First-principles data

| Compound | Symmetry | Case | Functional | Remark | Substitution energy [eV] |
|---|---|---|---|---|---|
| trigonal Ca3PdAl3Ge2 | #157 | silicon on the germanium site (Si_{Ge}), 1 of 6 replaced | HSE06 | - | 0.35 |
| K2Cd2STe2 | C2/m | Cl substituting for S, 1 in 4 | r2SCAN+D3(BJ)-ATM | - | 0.24 |
| trigonal WMoCu2Al8 | #149 | zinc on the aluminum site (Zn_{Al}) (next to 6 Al, 3 Cu and 3 W), 1 of 24 replaced | r2SCAN+SOC | - | 0.49 |
| In2Al3P5 | Cm | Zn substituting for Al (site 2 of 3), 1 in 9 | LDA | doubtful: it includes the strain energy of another functional's geometry | 1.44 |
| L12 TiIr3 | #221 | palladium on the iridium site (Pd_{Ir}), 1 of 24 replaced | r2SCAN-L | doubtful: it includes the strain energy of another functional's geometry | 0.36 |
| tetragonal Y2AgZn3Ga4 | #115 | indium on the zinc site (In_{Zn}) (4-fold site), 1 of 12 replaced | LDA | doubtful: it includes the strain energy of another functional's geometry | 0.05 |
| monoclinic K2NaInBr4 | #10 | lead on the indium site (Pb_{In}), 1 of 4 replaced | LDA | doubtful: it includes the strain energy of another functional's geometry | 1.40 |
| TiFe4Zn | F-43m | Ga substituting for Zn, 1 in 4 | r2SCAN | doubtful | -0.53 |
| Hf3Zr3FeBi2 | P31m | Sc substituting for Zr, 1 in 9 | r2SCAN-L | doubtful: it includes the strain energy of another functional's geometry | -0.32 |
| orthorhombic AgCNS | #58 | selenium on the nitrogen site (Se_{N}), 1 of 8 replaced | r2SCAN+D3(BJ) | doubtful: it includes the strain energy of another functional's geometry | 2.00 |
| orthorhombic TiTaNbMo6 | #42 | zirconium on the niobium site (Zr_{Nb}), 1 of 4 replaced | HSE06 | doubtful: it includes the strain energy of another functional's geometry | 0.83 |
| hexagonal Ta5As2P3 | #187 | boron on the phosphorus site (B_{P}) (site 2 of 2), 1 of 9 replaced | r2SCAN | - | 2.56 |